DFT results

O interstitial near the m-HfO2(001)/a-SiO2 interface, 2.2 Å into the monoclinic HfO2 from interface 1, bonded to 2 Hf + 1 O at charge +2, bonded to 2 Hf + 1 Si at charge -2
functional: TASK
remark: one site in one model; the defect moves or rebonds away from this site; not converged with the cell's size; its depth differs with its charge; the same calculation in HSE06 missed its lab check
thermodynamic transition level ε(0/-2) referenced to the valence band maximum of monoclinic HfO2: 0.95 eV